Computed values

r²SCAN gives ScAuSi (space group P6̄2m, #189) an interband ε2 (3 eV) of 19 and an interband ε2 (5 eV) of 9.6.